DFT results

DD-PBE0 on HSE06 geometries run on tetragonal germanium dioxide, As atom occupying a Ge lattice site (AsGe), charge 0, spin 1/2, about D2h symmetry, nucleus: O with 3 Ge at 1.88 to 1.89 Å, 4.35 Å from the atom with the most spin, mean of 2 alike (remark: this charge is never the stable one) finished: isotropic part of the ¹⁷O hyperfine tensor = -18.5 MHz, A_dip(¹⁷O) (A∥ = A_iso + 2A_dip) = -1.73 MHz, electric quadrupole interaction constant eQV_zz/h of O-17 = 7.96 MHz, Voronoi spin population of the atom = 0.011 electrons
PBEsol on HSE06 geometries run on alpha-alumina, C–Ga complex (CO–GaAl), charge +1, spin 1/2, about C1 symmetry, nucleus: O with 4 Al at 1.85 to 2.17 Å, 2.5 Å from the atom with the most spin (remark: this charge is never the stable one) finished: isotropic part of the ¹⁷O hyperfine tensor = -23.0 MHz, A_dip(¹⁷O) (A∥ = A_iso + 2A_dip) = -10.2 MHz, electric quadrupole interaction constant eQV_zz/h of O-17 = 1.95 MHz, Voronoi spin population of the atom = 0.065 electrons
HSE06 run on monoclinic zirconia, N–Ti complex (NO–TiZr), charge +2, spin 1/2, on the O site with 3 Zr at a mean 2.09 Å, about C1 symmetry, nucleus: O with 1 N at 1.36 Å, 2 Zr at 2.26 to 2.28 Å and 1 Ti at 2.28 Å, 1.36 Å from the atom with the most spin finished: isotropic part of the ¹⁷O hyperfine tensor = -11.7 MHz, A_dip(¹⁷O) (A∥ = A_iso + 2A_dip) = -21.1 MHz, electric quadrupole interaction constant eQV_zz/h of O-17 = -11.2 MHz, EFG asymmetry parameter η = 0.41, Voronoi spin population of the atom = 0.121 electrons, spin-up minus spin-down s occupation in the atom's PAW sphere = 0.002 electrons
r2SCAN on HSE06 geometries run on hafnium oxide (HfO₂) [Pca2₁], Y–vacancy complex (YHf–VO), charge 0, spin 1/2, on the O site with 3 Hf at a mean 2.10 Å, about C1 symmetry, nucleus: O with 3 Hf at 2.07 to 2.16 Å and 1 Y at 3.01 Å, 4.76 Å from the atom with the most spin (remark: the electron may be partly the host's own; in a test radical the isotropic part was over 25% off the all-electron value) finished: isotropic part of the ¹⁷O hyperfine tensor = -12.3 MHz, A_dip(¹⁷O) (A∥ = A_iso + 2A_dip) = -3.65 MHz
r2SCAN on HSE06 geometries run on β-Ga2O3 [C2/m], Ta on Ga's site, charge +1, spin 1/2, on the Ga site with 6 O at a mean 2.00 Å, about Cs symmetry, nucleus: O with 2 Ga at 1.85 to 1.97 Å and 1 Ta at 2.01 Å, 2.01 Å from the atom with the most spin, mean of 2 alike (remark: sensitive to the k-mesh; in a test radical the isotropic part was over 25% off the all-electron value) finished: isotropic part of the ¹⁷O hyperfine tensor = -4.07 MHz, A_dip(¹⁷O) (A∥ = A_iso + 2A_dip) = -3.76 MHz
r2SCAN on HSE06 geometries run on HZO (HfZrO₄) [Pc], C–La complex (CO–LaZr), polar orthorhombic phase, Hf and Zr in alternate (001) planes, charge 0, spin 1/2, on the O site with 1 Hf and 2 Zr at a mean 2.11 Å, about C1 symmetry, nucleus: O with 2 Zr at 2.00 to 2.20 Å and 1 Hf at 2.10 Å, 2.85 Å from the atom with the most spin (remark: in a test radical the isotropic part was over 25% off the all-electron value) finished: isotropic part of the ¹⁷O hyperfine tensor = -11.0 MHz, A_dip(¹⁷O) (A∥ = A_iso + 2A_dip) = -3.57 MHz
HSE06 run on antiferrodistortive strontium titanate, Ni atom occupying a Ti lattice site (NiTi), charge -1, spin 1/2, about C1 symmetry, nucleus: O with 1 Ni at 1.92 Å, 1 Ti at 1.92 Å and 4 Sr at 2.66 to 2.79 Å, 1.92 Å from the atom with the most spin (remark: some of the distortion may be the host's own) finished: isotropic part of the ¹⁷O hyperfine tensor = -10.0 MHz, A_dip(¹⁷O) (A∥ = A_iso + 2A_dip) = 2.03 MHz, electric quadrupole interaction constant eQV_zz/h of O-17 = -5.16 MHz, EFG asymmetry parameter η = 0.01, Voronoi spin population of the atom = -0.021 electrons, spin-up minus spin-down s occupation in the atom's PAW sphere = 0.001 electrons
PBEsol on HSE06 geometries run on cubic yttrium oxide, Si–Si complex (SiY–SiY), charge +1, spin 1/2, on the Y site with 6 O at a mean 2.28 Å and the Y site with 6 O at a mean 2.28 Å, about C1 symmetry, nucleus: O with 4 Y at 2.24 to 2.29 Å, 4.23 Å from the atom with the most spin (remark: this charge is never the stable one) finished: isotropic part of the ¹⁷O hyperfine tensor = -14.0 MHz, A_dip(¹⁷O) (A∥ = A_iso + 2A_dip) = -2.66 MHz, electric quadrupole interaction constant eQV_zz/h of O-17 = -1.02 MHz, Voronoi spin population of the atom = 0.054 electrons
r2SCAN on HSE06 geometries run on magnesium oxide (MgO), Sc–vacancy complex (ScMg–VMg), charge +2, spin 3/2, about C2v symmetry, nucleus: O with 5 Mg at 2.09 to 2.20 Å, 2.97 Å from the atom with the most spin, mean of 2 alike (remark: in a test radical the isotropic part was over 25% off the all-electron value) finished: isotropic part of the ¹⁷O hyperfine tensor = -21.4 MHz, A_dip(¹⁷O) (A∥ = A_iso + 2A_dip) = -21.8 MHz
HSE06 run on zircon-type hafnium silicate, N–Si complex (NO–SiHf), charge -2, spin 1/2, about C1 symmetry, nucleus: O with 1 Si at 1.60 Å and 1 Hf at 2.01 Å, 2.55 Å from the atom with the most spin finished: isotropic part of the ¹⁷O hyperfine tensor = -15.1 MHz, A_dip(¹⁷O) (A∥ = A_iso + 2A_dip) = -3.39 MHz, electric quadrupole interaction constant eQV_zz/h of O-17 = -3.53 MHz, EFG asymmetry parameter η = 0.21, Voronoi spin population of the atom = 0.027 electrons, spin-up minus spin-down s occupation in the atom's PAW sphere = 0.002 electrons
PBEsol on HSE06 geometries run on bixbyite indium oxide, Hf–O complex (Hf(In)–Oᵢ), charge 0, spin 1/2, on the In site with 6 O at a mean 2.19 Å, about C1 symmetry, nucleus: O with 1 Hf at 2.01 Å, 1 O at 2.09 Å and 1 In at 2.10 Å, part of the defect and with the most spin (remark: this charge is never the stable one) finished: isotropic part of the ¹⁷O hyperfine tensor = -32.3 MHz, A_dip(¹⁷O) (A∥ = A_iso + 2A_dip) = -78.5 MHz, electric quadrupole interaction constant eQV_zz/h of O-17 = -7.83 MHz, Voronoi spin population of the atom = 0.501 electrons
r2SCAN on HSE06 geometries run on alpha-quartz silica, Mg–Na complex (Mg(Si)–Naᵢ), charge 0, spin 1/2, about C1 symmetry, nucleus: O with 1 Si at 1.64 Å, 1 Mg at 1.97 Å and 1 Na at 2.46 Å, with the most spin (remark: in a test radical the isotropic part was over 25% off the all-electron value) finished: isotropic part of the ¹⁷O hyperfine tensor = -78.6 MHz, A_dip(¹⁷O) (A∥ = A_iso + 2A_dip) = -78.6 MHz
r2SCAN on HSE06 geometries run on hexagonal La2O3 [P-3m1], Hf on La's site next to Hf on La's site, charge -1, spin 1/2, about C1 symmetry, nucleus: O with 4 La at 2.31 to 2.57 Å, part of the defect, 5.09 Å from the atom with the most spin (remark: this charge is never the stable one; the cell is far too small for this state; in a test radical the isotropic part was over 25% off the all-electron value) finished: isotropic part of the ¹⁷O hyperfine tensor = -2.23 MHz, A_dip(¹⁷O) (A∥ = A_iso + 2A_dip) = -0.16 MHz
PBEsol on HSE06 geometries run on anatase (titanium dioxide), Y–Y complex (YTi–YTi), charge -1, spin 1/2, about C1 symmetry, nucleus: O with 3 Ti at 1.93 to 1.97 Å, 2.76 Å from the atom with the most spin, mean of 2 alike finished: isotropic part of the ¹⁷O hyperfine tensor = -4.93 MHz, A_dip(¹⁷O) (A∥ = A_iso + 2A_dip) = -6.40 MHz, electric quadrupole interaction constant eQV_zz/h of O-17 = -0.90 MHz, Voronoi spin population of the atom = 0.039 electrons
DD-PBE0 on HSE06 geometries run on indium phosphide (InP), O–Si complex (OP–SiIn), charge +1, spin 1/2, about Cs symmetry, nucleus: O with 1 Si at 1.62 Å and 1 In at 2.27 Å, part of the defect, 3.2 Å from the atom with the most spin (remark: this charge is never the stable one) finished: isotropic part of the ¹⁷O hyperfine tensor = -120 MHz, A_dip(¹⁷O) (A∥ = A_iso + 2A_dip) = -4.55 MHz, electric quadrupole interaction constant eQV_zz/h of O-17 = -4.66 MHz, Voronoi spin population of the atom = 0.083 electrons
HSE06 run on zircon (ZrSiO₄), Y–H complex (Y(Zr)–Hᵢ), charge -1, spin 1/2, about C1 symmetry, nucleus: O with 1 Si at 1.61 Å and 2 Zr at 2.20 to 2.22 Å, 2.22 Å from the atom with the most spin (remark: this charge is never the stable one) finished: isotropic part of the ¹⁷O hyperfine tensor = 6.10 MHz, A_dip(¹⁷O) (A∥ = A_iso + 2A_dip) = -1.69 MHz, electric quadrupole interaction constant eQV_zz/h of O-17 = -2.70 MHz, EFG asymmetry parameter η = 0.87, Voronoi spin population of the atom = 0.035 electrons, spin-up minus spin-down s occupation in the atom's PAW sphere = -0.001 electrons